First-principles data

r²SCAN+rVV10 gives MoCl5 adsorbed on a full inhibitor layer of (3-aminopropyl)triethoxysilane (bound by APTES → SiC7H18NO2* + C2H5O*; 1.3 per nm²) on clean W(110) (1.48 nm² supercell) (remark: the adsorbed precursor is ionized, so this holds only at about one per cell; the reference layer relaxed to a lower form) a shortest distance from the molecule's Mo to an inhibitor's H of 3.02 Å, a height of the precursor's Mo above the undisturbed layer's top heavy atom of 0.9 Å and a net Bader charge of the adsorbed molecule of -0.90 e. r²SCAN+rVV10 predicts that MoO2Cl2 adsorbed on a full inhibitor layer of butanal (bound by butanal → C4H7O* + ½ H2; 6.1 per nm²), less one molecule per cell, on clean Co(0001) (1.47 nm² supercell) (remark: it binds more strongly between the inhibitors; the reference layer relaxed to a lower form) has a shortest distance from the molecule's Mo to an inhibitor's H of 3.07 Å, a height of the precursor's Mo above the undisturbed layer's top heavy atom of 2.8 Å and a net Bader charge of the adsorbed molecule of -0.26 e.